Simulation summary

Task: estimate the r²SCAN with HSE06 band edges result for M-LiO$_8$Ta$_3$.
Answer: p type limit above valence band 2.22 eV and n type limit below conduction band 0.08 eV

Q: What does r²SCAN with HSE06 band edges give for La2MgNiO6 [R-3] (remark: only lower bounds)?
A: The p type limit above valence band is 0.92 eV and the n type limit below conduction band is 0.23 eV.